Calculated properties

crystal  symmetry  system  theory  remark  conduction-band effective mass [m0]
ScAlO3  R3c  -  DFT (LDA)  doubtful  2.87
BaSrZrHfO6  Pmmm  -  DFT (r2SCAN)  -  0.51
Mg2CdO3  Immm  (001) in-plane biaxial strain of -3%  optB88-vdW  -  0.27
Ag2TaNbO6  R3  -  DFT-PBE  -  0.85
ordered Cd0.5Zn0.5S0.5Se0.5  P3m1  +3.6% axial strain in the [0001] direction  LAK  -  0.17
Sc3BN4  Pm  -  DFT-PBE  -  0.91
CsCl-type CsAu  Pm-3m  -  DFT (LDA)  -  0.24
Mg4PTe2Br  Pmm2  -  DFT-PBEsol  -  0.19
ordered In0.5Al0.5ScO3  R3  (0001) in-plane biaxial strain of +0.5%  DFT (LDA)  -  0.49
Sn3N4  P31c  -  AM05  -  0.10
ordered In0.5Ga0.125Sc0.375N  P3m1  -  DFT (r2SCAN)  -  0.20
ordered Al0.25Ga0.75BNP  P-6m2  (0001) in-plane biaxial strain of +3%  optB88-vdW  doubtful: the gap is so narrow that the bands may be inverted  0.12
CsRbSnBr6  F-43m  with the lattice vectors of CsRbSnI6  DFT-PBE  -  0.71
Pb3SSeTe  P3m1  -  WC  -  0.12
ordered SrHf0.5Zr0.5O3  Pmm2  -  DFT-PBEsol  -  0.57
Pb3HfTi2O9  P-3m1  -  DFT (r2SCAN)  -  0.74
ordered Cd0.2Zn0.8S0.2Se0.8  Imm2  sheared by +3.6% between the [001] and [100] axes  DFT-PBEsol  -  0.09
SrPbHfTiO6  I-4  -  DFT-PBE  doubtful  0.85
defect chalcopyrite CdAl2Te4  -  (001) in-plane biaxial strain of -1.5%  DFT (LDA)  -  0.29
WMo3Te8  Imm2  -2.4% biaxial strain in the (001) plane  rev-vdW-DF2  -  0.46
ordered Ga0.5Al0.5N  P3m1  (0001) in-plane biaxial strain of -2%  DFT-PBE  -  0.24
M'-YTaO4  -  at 5 GPa  MS2  -  1.77
Cu3NbSe2S2  Cmm2  -  DFT-PBE  doubtful  1.15
Cd3Mg4S4Se3  R3m  (11-20) in-plane biaxial strain of +2.4%  DFT-PBEsol  doubtful: the differences between the cells may be largely numerical noise or rounding  0.16
Si3GeN4SeO  P1  +1.5% biaxial (100) strain at constant perpendicular cell length  DFT-PBE  -  0.43
zincblende BSb  -  -  DFT-PBEsol  -  0.31
Sr2ZrPbO6  P4/mmm  -  DFT (r2SCAN)  -  0.23
CdInGaTe4  P222  -  DFT-PBEsol  -  0.10
GeSi5C6  P31m  -  DFT (LDA)  -  0.34
Al4SiO8  C2/m  at 1.5 GPa  DFT (r2SCAN)  -  0.42
ordered CdS0.5Se0.5  Pm  -1% axial strain in the [100] direction  DFT-PBE  -  0.09
In6TeSe2S3  Cm  [100] axis strained by -3.6%, remaining dimensions unchanged  r²SCAN+D3(BJ)  -  0.14